Relaxed structures from a DFT study of one H2 molecule in amorphous SnO2

They can include metastable forms, forms that only their symmetry keeps from distorting, and reference structures, such as a clean host or a free molecule. Many lattices were held, and may come from another functional. Learned potentials proposed many of the starting structures, and made any amorphous part.

A cell of the film with one added H2 (2 H, 70 O and 35 Sn atoms), relaxed in r2SCAN+rVV10:
107
Lattice="10.684 0.0784 0.0912 0.0793 10.8844 -0.5332 0.0901 -0.5462 10.9422" pbc="T T T"
O 9.551 10.206 -0.41
O 0.207 1.692 0.066
O 8.002 8.514 0.143
Sn 3.504 9.884 0.15
O 9.467 3.86 0.368
Sn 7.341 6.726 0.407
O 1.6 10.468 0.372
Sn 4.943 5.119 0.545
O 2.053 3.094 0.815
O 3.877 0.984 1.026
Sn 0.098 6.747 1.206
O 6.857 0.104 1.272
O 3.346 5.913 1.438
O 8.913 6.046 1.433
Sn 8.716 9.859 1.447
O 7.415 2.97 1.634
O 1.705 7.977 1.745
Sn 5.711 1.812 1.807
O 4.572 3.53 1.802
O 4.338 9.083 1.812
O 6.22 5.928 1.939
Sn 1.084 1.448 1.961
O 0.463 5.046 2.276
O 9.966 8.467 2.334
Sn 9.112 4.187 2.517
Sn 2.418 4.399 2.453
O 7.149 8.334 2.551
O 10.244 0.183 2.726
Sn 3.384 7.49 2.764
Sn 0.86 9.461 3.037
O 10.295 2.619 3.057
Sn 5.996 9.797 3.165
O 2.076 0.204 3.35
O 5.042 0.738 3.422
O 2.248 2.68 3.408
O 7.842 -0.06 3.629
Sn 6.734 6.666 3.755
O 8.571 5.633 3.899
O 2.537 5.908 3.865
O 8.009 2.942 4.078
O 4.953 7.891 4.071
O 2.462 8.7 4.1
Sn 9.218 1.263 4.319
H 4.371 4.407 4.278
H 3.734 4 4.393
Sn 3.282 1.365 4.532
O 5.883 5.101 4.632
O 10.573 10.31 4.693
O 6.281 10.031 5.149
O 0.232 7.425 5.239
O 0.128 4.73 5.326
O 7.632 7.575 5.304
O 4.871 2.333 5.449
Sn 6.735 3.57 5.529
Sn 9.256 6.261 5.726
Sn 3.687 8.747 5.726
Sn 1.724 6.01 5.765
O 3.795 -0.06 5.988
O 1.847 1.675 6.046
O 9.85 2.01 6.09
O 7.333 1.733 6.347
O 2.486 4.137 6.5
O 3.21 7.012 6.487
Sn 10.638 9.261 6.482
Sn 0.61 3.254 6.599
O 8.194 4.731 6.561
O 2.002 9.569 6.604
Sn 5.559 0.849 6.701
O 8.831 10.224 6.655
Sn 7.17 8.919 6.753
O 9.147 7.629 7.232
O 5.091 8.655 7.164
O 5.707 3.92 7.375
O 0.751 5.864 7.61
Sn 2.257 0.598 7.683
Sn 8.897 1.331 7.809
O 6.344 6.543 7.88
O 4.15 1.614 8.049
Sn 3.811 3.769 7.986
O 6.398 -0.079 8.206
O 0.212 0.354 8.209
O 10.371 3.098 8.437
Sn 7.28 4.876 8.371
O 0.334 8.666 8.384
O 7.858 2.938 8.644
O 3.541 5.639 8.727
O 7.566 8.802 8.746
Sn 4.825 7.345 8.826
O 2.157 2.544 8.947
Sn 1.689 6.4 9.235
Sn 9.272 7.872 9.318
O 8.547 5.948 9.542
O 2.626 -0.022 9.6
Sn 0.612 10.283 9.569
Sn 6.814 10.406 9.632
O 2.997 7.884 9.738
O 8.438 0.742 9.779
O 5.172 9.189 9.868
O 4.266 3.495 9.997
Sn 0.605 3.046 10.207
Sn 3.645 1.637 10.348
O 0.18 7.177 10.385
O 6.828 4.291 10.505
O 5.891 1.415 10.609
Sn 7.851 2.506 10.595
O 1.237 4.923 10.579
O 5.476 6.432 10.616

A cell of the film with one added H2 (2 H, 70 O and 35 Sn atoms), relaxed in r2SCAN+rVV10:
107
Lattice="10.684 0.0784 0.0912 0.0793 10.8844 -0.5332 0.0901 -0.5462 10.9422" pbc="T T T"
O 0.21 1.678 0.042
Sn 3.49 9.869 0.101
O 8.166 8.404 0.156
O 9.48 3.837 0.343
Sn 7.369 6.661 0.318
O 1.591 10.446 0.35
Sn 4.946 5.1 0.503
H 6.241 8.967 0.472
O 2.059 3.062 0.798
H 5.753 8.54 0.818
O 3.884 0.963 1.02
O 6.898 0.101 1.197
Sn 0.084 6.738 1.181
O 3.345 5.912 1.38
O 8.915 5.999 1.401
Sn 8.728 9.852 1.427
O 7.422 2.949 1.601
O 1.69 7.924 1.747
Sn 5.729 1.793 1.78
O 4.58 3.522 1.773
Sn 1.091 1.435 1.934
O 6.183 6.027 1.865
O 4.191 9.121 1.85
O 0.491 5.054 2.269
O 9.974 8.462 2.315
Sn 2.441 4.388 2.402
Sn 9.132 4.175 2.502
O 7.208 8.361 2.619
O 10.244 0.177 2.701
Sn 3.376 7.448 2.761
O 10.33 2.615 3.039
Sn 0.869 9.446 3.008
Sn 6.003 9.79 3.192
O 2.058 0.22 3.339
O 5.073 0.729 3.401
O 2.305 2.718 3.417
O 7.832 -0.02 3.574
Sn 6.729 6.643 3.731
O 8.581 5.64 3.861
O 2.696 5.792 3.887
O 8.035 2.967 4.035
O 4.954 7.92 4.046
O 2.422 8.631 4.101
Sn 9.214 1.271 4.279
Sn 3.287 1.372 4.506
O 5.803 5.077 4.514
O 10.575 10.276 4.667
O 6.345 10.037 5.146
O 0.253 7.388 5.226
O 0.137 4.71 5.283
O 7.625 7.535 5.295
O 4.848 2.372 5.397
Sn 6.683 3.593 5.44
Sn 1.756 5.972 5.738
Sn 9.267 6.244 5.695
Sn 3.684 8.751 5.689
O 3.838 -0.078 5.89
O 1.847 1.651 6.024
O 9.853 1.98 6.057
O 7.321 1.756 6.274
Sn 10.659 9.245 6.45
O 2.496 4.106 6.452
O 8.177 4.716 6.497
O 3.197 7.032 6.493
Sn 5.568 0.852 6.645
Sn 0.611 3.235 6.555
O 2.025 9.591 6.575
O 8.847 10.199 6.645
Sn 7.188 8.886 6.739
O 5.098 8.674 7.114
O 9.154 7.625 7.204
O 5.699 3.914 7.329
O 0.756 5.822 7.573
Sn 2.246 0.608 7.68
Sn 8.871 1.315 7.762
O 6.347 6.55 7.785
Sn 3.811 3.733 7.943
O 4.152 1.587 7.992
O 6.437 -0.059 8.154
O 0.214 0.344 8.192
Sn 7.263 4.864 8.3
O 0.359 8.649 8.349
O 10.374 3.083 8.396
O 7.854 2.925 8.606
O 3.532 5.602 8.667
Sn 4.8 7.324 8.726
O 7.554 8.772 8.754
O 2.163 2.514 8.915
Sn 1.694 6.352 9.204
Sn 9.298 7.857 9.281
O 8.55 5.916 9.463
Sn 0.608 10.272 9.54
O 2.629 -0.03 9.593
Sn 6.799 10.416 9.569
O 8.447 0.729 9.74
O 3.003 7.837 9.711
O 5.11 9.233 9.746
O 4.261 3.47 9.96
Sn 0.601 3.02 10.163
Sn 3.652 1.617 10.344
O 0.2 7.144 10.345
O 6.841 4.244 10.486
O 1.241 4.882 10.55
O 5.497 6.334 10.452
O 9.645 9.647 10.496
O 5.881 1.407 10.579
Sn 7.871 2.484 10.563

A cell of the film with one added H2 (2 H, 70 O and 35 Sn atoms), relaxed in r2SCAN+rVV10:
107
Lattice="10.684 0.0784 0.0912 0.0793 10.8844 -0.5332 0.0901 -0.5462 10.9422" pbc="T T T"
O 9.543 10.237 -0.4
O 5.359 7.029 -0.264
O 0.198 1.677 0.133
O 7.951 8.566 0.158
Sn 3.478 9.92 0.186
O 9.444 3.816 0.489
Sn 7.308 6.77 0.457
O 1.575 10.468 0.475
Sn 4.933 5.149 0.593
O 2.007 3.138 0.9
O 3.817 1.036 1.023
O 6.795 0.094 1.27
Sn 0.068 6.761 1.279
O 3.314 5.951 1.45
O 8.887 6.052 1.454
Sn 8.7 9.902 1.476
O 7.343 2.912 1.71
Sn 5.633 1.808 1.82
O 1.673 7.961 1.848
O 4.316 9.09 1.833
O 4.536 3.574 1.851
Sn 1.079 1.47 2.029
O 6.197 5.969 2.001
O 0.473 5.105 2.402
O 9.935 8.499 2.367
Sn 2.443 4.416 2.492
Sn 9.169 4.219 2.597
O 7.136 8.366 2.567
O 10.221 0.2 2.798
Sn 3.405 7.498 2.812
O 10.332 2.632 3.132
Sn 0.849 9.47 3.093
Sn 5.981 9.83 3.182
O 2.042 0.242 3.434
O 4.971 0.712 3.406
O 2.311 2.74 3.498
O 7.811 0.006 3.637
Sn 6.754 6.712 3.821
O 8.598 5.686 3.954
O 2.743 5.836 3.961
O 8.089 3.035 4.089
O 4.973 7.951 4.126
O 2.492 8.706 4.158
Sn 9.198 1.292 4.415
Sn 3.274 1.387 4.596
O 5.862 5.213 4.78
O 10.565 10.286 4.763
O 6.236 10.141 5.158
O 4.899 2.396 5.326
O 0.189 4.716 5.325
O 0.307 7.413 5.254
O 7.747 7.711 5.282
Sn 6.759 3.612 5.471
Sn 1.788 6.004 5.786
Sn 9.327 6.281 5.773
Sn 3.722 8.795 5.789
O 3.817 0.008 6.08
O 1.864 1.745 6.121
O 9.929 2.059 6.148
O 7.454 1.694 6.255
Sn 10.684 9.245 6.541
O 2.62 4.195 6.557
O 8.17 4.785 6.617
O 3.131 7.109 6.648
O 2.023 9.62 6.636
Sn 0.686 3.342 6.71
Sn 7.174 9.112 6.67
O 8.875 10.264 6.726
Sn 5.572 1.073 6.76
H 6.772 6.769 7.119
O 5.201 8.454 7.166
O 9.275 7.68 7.262
O 5.859 3.412 7.37
H 7.362 6.979 7.519
O 0.68 5.743 7.595
Sn 2.262 0.649 7.743
Sn 8.995 1.357 7.857
Sn 4.025 4.054 8.012
O 4.098 1.664 8.107
O 5.508 5.664 8.092
O 6.31 -0.05 8.201
O 0.216 0.325 8.277
Sn 7.253 4.723 8.432
O 10.389 3.096 8.505
O 0.418 8.619 8.465
O 7.488 8.784 8.688
O 7.944 2.892 8.753
O 3.254 5.674 8.94
Sn 4.646 7.31 8.902
O 2.107 2.494 9.081
Sn 1.478 6.472 9.257
Sn 9.211 7.96 9.346
O 8.327 6.066 9.472
O 2.63 -0.059 9.647
Sn 0.662 10.275 9.633
Sn 6.753 10.395 9.628
O 8.387 0.704 9.81
O 2.879 7.936 9.823
O 5.11 9.178 9.855
O 4.299 3.551 10.001
Sn 3.639 1.679 10.298
Sn 0.593 3.046 10.308
O 10.712 7.272 10.549
O 5.844 1.414 10.612
O 6.846 4.275 10.584
O 1.073 4.97 10.648
Sn 7.838 2.446 10.703

A cell of the film with one added H2 (2 H, 70 O and 35 Sn atoms), relaxed in r2SCAN+rVV10:
107
Lattice="11.0548 -0.0293 0.2936 -0.033 10.9348 0.0089 0.2999 0.0115 10.9934" pbc="T T T"
O 2.613 1.466 0.231
Sn 11.021 5.661 0.332
O 4.913 3.16 0.359
O 1.956 9.112 0.441
O 10.304 10.594 0.368
Sn 2.799 3.56 0.547
O 0.785 4.017 0.905
Sn 2.867 7.268 0.887
O 7.828 2.956 0.966
O 5.961 6.221 0.978
Sn 11.005 8.865 1.028
Sn 3.478 10.605 0.987
Sn 6.186 1.756 1.343
O 3.556 5.299 1.383
Sn 9.444 1.74 1.504
O 9.319 5.781 1.478
O 0.64 7.027 1.469
Sn 7.708 7.066 1.579
O 4.266 8.804 1.613
O 9.074 8.597 1.817
O 7.885 0.555 2.007
O 0.138 1.368 2.022
O 4.865 0.598 2.347
Sn 5.379 4.898 2.379
O 2.588 3 2.48
O 6.675 8.37 2.829
O 0.353 9.193 2.778
O 2.469 0.241 2.862
O 5.551 3.008 2.928
Sn 0.648 3.289 2.918
O 9.68 3.301 2.93
O 2.659 7.385 2.928
O 7.327 5.462 2.993
Sn 8.119 9.797 3.11
O 0.231 5.29 3.498
Sn 4.555 8.079 3.498
Sn 0.59 0.091 3.595
Sn 3.797 1.693 3.611
Sn 9.217 5.181 3.582
Sn 0.749 7.296 3.57
O 4.932 6.098 3.911
O 9.609 10.642 4.337
O 9.164 7.138 4.372
O 0.595 1.99 4.524
O 4.061 9.751 4.468
O 7.115 10.459 4.662
O 3.33 3.152 4.85
H 2.216 4.891 5.063
O 4.936 1.171 5.293
O 8.171 2.062 5.313
H 1.994 5.567 5.304
O 3.46 7.45 5.344
O 0.814 8.008 5.421
O 1.312 10.712 5.537
O 9.374 4.674 5.606
O 6.097 8.054 5.685
Sn 5.53 10.211 5.82
Sn 2.477 9.089 5.922
Sn 8.549 0.241 6.033
O 6.864 5.514 5.97
Sn 4.932 6.32 6.061
Sn 8.059 7.239 6.105
Sn 7.785 3.659 6.32
Sn 0.844 1.534 6.548
Sn 4.319 2.693 6.485
O 8.419 9.141 6.764
O 3.894 4.695 6.891
O 0.779 3.428 7.03
O 6.776 0.322 7.136
O 3.998 9.927 7.07
O 2.789 1.647 7.188
O 6.079 3.319 7.28
O 9.991 0.812 7.357
O 9.808 6.706 7.429
Sn 10.545 4.809 7.518
O 1.19 5.96 7.786
O 4.152 7.02 7.856
O 1.975 8.747 7.935
O 8.946 3.64 7.963
O 7.217 7.074 8.133
Sn 0.276 7.743 8.11
O 1.003 0.743 8.572
Sn 2.985 5.399 8.577
O 4.79 1.759 8.721
O 10.117 9.23 8.733
Sn 3.995 8.821 8.766
Sn 8.08 8.775 8.818
O 6.021 9.337 8.853
Sn 6.352 0.384 9.142
Sn 2.815 1.332 9.212
Sn 10.224 0.215 9.448
Sn 5.766 3.448 9.378
O 7.292 2.162 9.545
O 2.778 3.49 9.496
O 4.803 5.157 9.486
O 8.222 10.649 9.559
O 7.267 4.794 9.844
O 10.356 4.788 9.78
O 3.633 10.481 9.783
Sn 6.223 6.566 9.919
Sn 8.788 3.521 10.009
O 4.498 7.643 10.333
O 2.227 6.092 10.357
O 11 7.518 10.429
O 10.061 2.012 10.476
O 7.781 7.742 10.599
O 5.812 0.347 11.055

A cell of the film with one added H2 (2 H, 70 O and 35 Sn atoms), relaxed in r2SCAN+rVV10:
107
Lattice="11.0548 -0.0293 0.2936 -0.033 10.9348 0.0089 0.2999 0.0115 10.9934" pbc="T T T"
O 2.606 1.474 0.222
Sn 11.037 5.657 0.328
O 4.923 3.202 0.368
O 10.32 10.573 0.367
Sn 2.801 3.569 0.535
O 1.973 9.105 0.452
H 7.056 9.672 0.612
O 0.795 4.024 0.917
Sn 2.894 7.268 0.874
H 6.404 9.472 0.913
O 7.832 2.97 0.962
O 5.963 6.248 0.976
Sn 11.02 8.851 1.035
Sn 3.469 10.621 0.988
Sn 6.187 1.78 1.357
O 3.562 5.307 1.377
Sn 9.454 1.774 1.524
O 9.361 5.785 1.506
O 0.668 7.012 1.479
Sn 7.732 7.044 1.577
O 4.316 8.831 1.602
O 9.077 8.592 1.817
O 7.9 0.591 2.037
O 0.147 1.373 2.024
O 4.886 0.591 2.354
Sn 5.389 4.903 2.365
O 2.609 2.994 2.46
O 0.366 9.183 2.782
O 2.473 0.242 2.851
O 5.548 3.016 2.939
Sn 0.685 3.295 2.943
O 9.715 3.323 2.944
O 2.699 7.415 2.905
O 6.709 8.307 2.902
O 7.349 5.429 2.967
Sn 8.115 9.796 3.103
Sn 4.591 8.081 3.497
Sn 0.591 0.085 3.592
Sn 3.802 1.692 3.607
Sn 9.246 5.193 3.6
O 0.298 5.284 3.586
Sn 0.808 7.292 3.575
O 4.942 6.096 3.901
O 9.608 10.63 4.332
O 9.151 7.133 4.375
O 0.573 1.976 4.525
O 4.056 9.74 4.47
O 7.109 10.461 4.654
O 3.266 3.129 4.84
O 4.935 1.184 5.293
O 8.167 2.061 5.315
O 3.418 7.417 5.323
O 0.798 8.015 5.42
O 1.324 10.708 5.531
O 9.361 4.672 5.61
O 6.066 8.059 5.675
Sn 5.522 10.224 5.813
Sn 2.476 9.074 5.926
Sn 8.55 0.237 6.026
O 6.845 5.512 5.952
Sn 4.906 6.317 6.047
Sn 8.03 7.238 6.089
Sn 7.764 3.658 6.316
Sn 0.836 1.53 6.545
Sn 4.282 2.712 6.467
O 3.832 4.71 6.841
O 8.408 9.134 6.755
O 0.769 3.431 7.009
O 6.777 0.312 7.133
O 4.002 9.918 7.07
O 2.779 1.642 7.185
O 6.045 3.339 7.262
O 9.986 0.802 7.358
O 9.789 6.707 7.44
Sn 10.535 4.813 7.503
O 1.18 5.956 7.772
O 4.132 7.025 7.843
O 1.971 8.748 7.937
O 8.937 3.646 7.954
O 7.177 7.08 8.101
Sn 0.273 7.738 8.105
O 0.995 0.748 8.572
Sn 2.976 5.4 8.559
O 4.784 1.758 8.701
O 10.114 9.225 8.726
Sn 4 8.816 8.767
Sn 8.086 8.755 8.806
O 6.028 9.337 8.889
Sn 6.354 0.387 9.132
Sn 2.815 1.327 9.206
Sn 5.76 3.435 9.371
O 4.81 5.154 9.44
Sn 10.225 0.202 9.458
O 7.301 2.16 9.513
O 2.78 3.493 9.484
O 8.22 10.63 9.574
O 7.263 4.773 9.842
O 10.36 4.78 9.785
O 3.62 10.473 9.781
Sn 6.241 6.542 9.904
Sn 8.794 3.511 9.998
O 2.241 6.087 10.349
O 4.523 7.634 10.326
O 11.024 7.515 10.432
O 10.056 2 10.487
O 7.885 7.614 10.54
O 5.736 0.467 11.019

A cell of the film with one added H2 (2 H, 70 O and 35 Sn atoms), relaxed in r2SCAN+rVV10:
107
Lattice="11.0548 -0.0293 0.2936 -0.033 10.9348 0.0089 0.2999 0.0115 10.9934" pbc="T T T"
O 2.603 1.453 0.214
O 4.888 3.134 0.303
Sn 11.028 5.655 0.336
O 1.96 9.091 0.438
O 10.328 10.581 0.367
Sn 2.791 3.544 0.527
O 0.784 4.019 0.914
Sn 2.881 7.256 0.871
O 7.82 2.967 0.974
O 5.971 6.222 0.973
Sn 11.011 8.852 1.035
Sn 3.47 10.588 0.97
Sn 6.174 1.734 1.28
O 3.564 5.283 1.359
Sn 9.437 1.767 1.527
O 9.339 5.785 1.505
O 0.653 7.009 1.481
Sn 7.719 7.06 1.591
O 4.275 8.796 1.601
O 9.079 8.597 1.824
O 7.882 0.563 1.998
O 0.127 1.373 2.031
O 4.857 0.583 2.319
Sn 5.375 4.906 2.359
O 2.583 2.977 2.451
O 2.457 0.221 2.845
O 5.5 2.985 2.808
O 6.678 8.369 2.829
O 0.369 9.179 2.781
Sn 0.665 3.295 2.939
O 2.692 7.361 2.911
O 9.695 3.325 2.951
O 7.335 5.444 2.992
Sn 8.117 9.804 3.103
Sn 4.571 8.084 3.489
Sn 0.585 0.082 3.593
Sn 3.776 1.67 3.583
Sn 9.236 5.2 3.61
O 0.282 5.284 3.586
Sn 0.799 7.29 3.574
O 4.96 6.1 3.907
O 9.612 10.63 4.332
O 9.144 7.144 4.382
O 0.591 1.978 4.523
H 6.319 3.269 4.524
O 4.058 9.751 4.462
O 7.121 10.466 4.659
O 3.315 3.153 4.798
H 6.24 3.963 4.832
O 4.952 1.195 5.263
O 3.438 7.433 5.321
O 8.211 2.056 5.356
O 0.806 8.014 5.417
O 1.321 10.711 5.533
O 9.352 4.683 5.626
O 6.088 8.079 5.68
Sn 5.527 10.23 5.809
Sn 2.476 9.081 5.923
Sn 8.565 0.227 6.04
O 6.87 5.558 6.051
Sn 4.927 6.344 6.06
Sn 8.058 7.256 6.122
Sn 4.294 2.726 6.44
Sn 7.782 3.654 6.354
Sn 0.843 1.538 6.544
O 3.85 4.72 6.836
O 8.431 9.147 6.779
O 0.782 3.443 6.995
O 6.78 0.329 7.123
O 3.998 9.931 7.061
O 2.795 1.658 7.167
O 6.05 3.333 7.286
O 10.004 0.801 7.367
O 9.806 6.711 7.444
Sn 10.543 4.813 7.522
O 1.188 5.96 7.778
O 4.137 7.032 7.842
O 1.975 8.75 7.934
O 8.958 3.624 7.979
Sn 0.28 7.742 8.118
O 7.225 7.096 8.154
O 1.01 0.762 8.567
Sn 2.983 5.4 8.559
O 4.794 1.736 8.712
O 10.126 9.231 8.749
Sn 4.006 8.822 8.759
Sn 8.093 8.783 8.843
O 6.027 9.341 8.845
Sn 6.357 0.385 9.121
Sn 2.829 1.326 9.194
Sn 5.756 3.446 9.354
O 4.812 5.168 9.442
Sn 10.239 0.217 9.46
O 2.783 3.49 9.473
O 7.285 2.161 9.56
O 8.231 10.661 9.56
O 7.264 4.789 9.837
O 10.354 4.787 9.789
O 3.616 10.467 9.779
Sn 6.236 6.564 9.917
Sn 8.786 3.519 10.021
O 2.232 6.085 10.348
O 4.51 7.638 10.322
O 11.004 7.509 10.437
O 10.057 2.011 10.496
O 7.795 7.738 10.615
O 5.814 0.306 11.031

A cell of the film with one added H2 (2 H, 70 O and 35 Sn atoms), relaxed in r2SCAN+rVV10:
107
Lattice="11.0548 -0.0293 0.2936 -0.033 10.9348 0.0089 0.2999 0.0115 10.9934" pbc="T T T"
Sn 0.032 5.653 0.036
O 2.662 1.421 0.207
O 4.946 3.101 0.295
O 2.02 9.059 0.431
O 10.389 10.549 0.363
Sn 2.849 3.51 0.521
Sn 0.017 8.848 0.736
O 0.842 3.987 0.908
Sn 2.942 7.224 0.863
O 7.878 2.934 0.968
O 6.025 6.194 0.969
Sn 3.53 10.556 0.964
Sn 6.233 1.701 1.271
O 3.622 5.249 1.351
Sn 9.495 1.736 1.522
O 9.399 5.755 1.5
O 0.714 6.977 1.475
Sn 7.776 7.028 1.585
O 4.335 8.764 1.595
O 9.139 8.565 1.818
O 7.942 0.53 1.994
O 0.184 1.342 2.028
O 4.918 0.55 2.312
O 2.639 2.945 2.445
Sn 5.431 4.874 2.352
O 2.52 0.193 2.839
O 5.56 2.953 2.8
O 6.738 8.339 2.822
O 0.435 9.146 2.775
Sn 0.723 3.264 2.933
O 9.753 3.295 2.946
O 2.755 7.325 2.903
O 7.394 5.411 2.98
Sn 8.179 9.771 3.099
Sn 4.633 8.05 3.484
Sn 0.647 0.05 3.588
Sn 3.839 1.644 3.574
Sn 9.294 5.171 3.602
O 0.34 5.253 3.58
Sn 0.863 7.257 3.566
O 5.021 6.066 3.901
O 9.674 10.595 4.327
O 9.193 7.113 4.376
O 0.665 1.947 4.516
H 6.433 3.234 4.499
O 4.116 9.716 4.455
O 7.181 10.433 4.654
O 3.405 3.142 4.781
H 6.373 3.938 4.791
O 5.005 1.16 5.258
O 3.494 7.398 5.313
O 8.291 2.018 5.355
O 0.865 7.979 5.41
O 1.377 10.677 5.528
O 9.408 4.653 5.619
O 6.143 8.046 5.675
Sn 5.585 10.196 5.801
Sn 2.535 9.047 5.916
Sn 8.626 0.188 6.037
O 6.923 5.524 6.049
Sn 4.982 6.307 6.054
Sn 8.112 7.221 6.117
Sn 7.843 3.617 6.345
Sn 4.354 2.694 6.435
Sn 0.899 1.504 6.54
O 3.907 4.686 6.836
O 8.487 9.113 6.775
O 0.836 3.41 6.986
O 6.837 0.297 7.115
O 4.055 9.899 7.054
O 2.85 1.63 7.158
O 6.111 3.299 7.274
O 10.063 0.765 7.365
O 9.864 6.679 7.437
Sn 10.6 4.782 7.515
O 1.245 5.927 7.773
O 4.194 7 7.835
O 2.032 8.718 7.927
O 9.015 3.595 7.973
O 7.283 7.064 8.15
Sn 0.337 7.71 8.112
O 1.069 0.73 8.562
Sn 3.04 5.369 8.555
O 4.852 1.707 8.701
O 10.184 9.197 8.745
Sn 4.064 8.791 8.752
Sn 8.151 8.75 8.839
O 6.085 9.309 8.837
Sn 6.415 0.354 9.112
Sn 2.888 1.295 9.187
Sn 5.815 3.415 9.346
O 4.87 5.136 9.437
Sn 10.299 0.184 9.456
O 2.839 3.458 9.468
O 7.343 2.13 9.551
O 8.288 10.629 9.554
O 7.322 4.756 9.835
O 10.413 4.754 9.784
O 3.676 10.437 9.771
Sn 6.294 6.532 9.912
Sn 8.845 3.486 10.014
O 2.291 6.054 10.343
O 4.57 7.608 10.314
O 11.063 7.477 10.432
O 10.115 1.978 10.491
O 7.852 7.707 10.611
O 5.872 0.274 11.022

A cell of the film with one added H2 (2 H, 70 O and 35 Sn atoms), relaxed in r2SCAN+rVV10:
107
Lattice="11.0548 -0.0293 0.2936 -0.033 10.9348 0.0089 0.2999 0.0115 10.9934" pbc="T T T"
O 2.597 1.442 0.194
O 4.902 3.114 0.329
Sn 11.013 5.641 0.322
O 10.345 10.583 0.344
O 1.955 9.07 0.418
Sn 2.804 3.539 0.504
O 7.86 2.938 0.938
O 0.781 4.003 0.9
O 5.965 6.19 0.949
Sn 2.88 7.241 0.855
Sn 11.011 8.84 1.019
Sn 3.491 10.589 0.961
Sn 6.207 1.726 1.323
O 3.561 5.273 1.352
Sn 9.466 1.734 1.486
O 9.321 5.769 1.471
O 0.629 6.991 1.48
Sn 7.699 7.059 1.552
O 4.289 8.789 1.56
O 9.071 8.596 1.774
O 7.917 0.538 1.992
O 0.132 1.369 2.054
O 4.871 0.594 2.337
O 2.609 2.976 2.421
Sn 5.381 4.874 2.37
O 2.496 0.186 2.796
O 6.68 8.382 2.787
O 0.336 9.17 2.773
O 5.642 2.988 2.864
Sn 0.689 3.291 2.91
O 2.681 7.39 2.881
O 9.708 3.31 2.956
O 7.328 5.469 2.976
Sn 8.151 9.78 3.109
Sn 4.587 8.079 3.443
Sn 0.641 0.055 3.578
Sn 3.776 1.698 3.574
Sn 9.222 5.212 3.567
O 0.263 5.266 3.599
Sn 0.802 7.275 3.564
O 4.928 6.119 3.856
O 9.098 7.194 4.316
O 9.619 10.714 4.335
O 1.055 1.941 4.451
O 4.016 9.684 4.456
O 7.1 10.439 4.638
O 3.639 3.346 4.676
H 9.778 2.509 5.221
O 4.812 1.112 5.284
O 7.938 2.049 5.324
O 3.331 7.356 5.305
O 0.755 7.992 5.406
H 10.335 2.894 5.537
O 9.197 4.857 5.623
O 6.024 8.043 5.633
O 1.264 10.646 5.55
Sn 5.492 10.182 5.789
O 6.732 5.503 5.948
Sn 2.449 9.029 5.92
Sn 8.499 0.23 6.028
Sn 4.831 6.292 6.007
Sn 8.001 7.191 6.058
Sn 7.698 3.696 6.313
Sn 4.292 2.733 6.408
Sn 0.846 1.504 6.523
O 8.38 9.104 6.727
O 0.721 3.433 6.899
O 3.78 4.691 6.855
O 6.73 0.284 7.117
O 2.776 1.703 7.149
O 3.968 9.891 7.051
O 9.972 0.805 7.318
O 6.012 3.318 7.287
O 9.787 6.704 7.464
Sn 10.516 4.814 7.555
O 1.169 5.935 7.792
O 4.13 7.001 7.829
O 8.918 3.617 7.921
O 1.961 8.72 7.938
O 7.199 7.04 8.092
Sn 0.265 7.725 8.109
O 1.002 0.728 8.523
Sn 2.969 5.387 8.566
O 4.782 1.707 8.721
Sn 3.99 8.792 8.749
O 10.112 9.218 8.701
Sn 8.076 8.739 8.775
O 6.015 9.298 8.838
Sn 6.335 0.343 9.129
Sn 2.817 1.308 9.177
Sn 10.223 0.187 9.427
Sn 5.741 3.406 9.364
O 7.28 2.125 9.521
O 2.754 3.469 9.466
O 4.791 5.126 9.456
O 8.218 10.618 9.518
O 7.253 4.752 9.809
O 10.342 4.75 9.771
O 3.627 10.452 9.764
Sn 6.223 6.527 9.888
Sn 8.771 3.475 9.978
O 2.214 6.067 10.349
O 4.497 7.6 10.301
O 10.069 1.985 10.444
O 10.987 7.496 10.426
O 7.79 7.698 10.556
O 5.825 0.305 11.049
